[HSE06 (partly with r2SCAN force constants) + T-matrix and Boltzmann transport] 4H-silicon carbide, Y_{Si} center, 4H, Si(k) site, neutral charge state, 1 unpaired electron, defect concentration 1 × 10²⁰ cm⁻³, directionally averaged (remark: the same calculation in r2SCAN missed its lab check; leaves out scattering by the defect's spin or reorientation; rough, as its electronic state depends on the k-points): lattice thermal conductivity κ_L at 200 K = 205 W/mK, lattice thermal conductivity κ_L at 400 K = 115 W/mK, lattice thermal conductivity κ_L at 600 K = 84.2 W/mK
[HSE06 (partly with r2SCAN force constants) + T-matrix and Boltzmann transport] rutile tin dioxide (space group P4_2/mnm), Ga_{Sn} center, charge state +1, free-carrier scattering neglected, defect concentration 1 × 10²⁰ cm⁻³, directionally averaged (remark: the same calculation in r2SCAN missed its lab check on dopants that give free carriers; the defect's scattering is probably a little low): lattice thermal conductivity κ_L at 200 K = 45.8 W/mK, lattice thermal conductivity κ_L at 400 K = 24.6 W/mK, lattice thermal conductivity κ_L at 600 K = 17.0 W/mK